Computed values

DFT-HSE06 run on NaAg5Po2F2 (space group I4/mmm) (remark: doubtful: it includes the strain energy of another functional's geometry) finished: enthalpy of mixing ΔH_mix from the Pm-3m end members Na3PoF and Ag3PoF = -20.49 meV per atom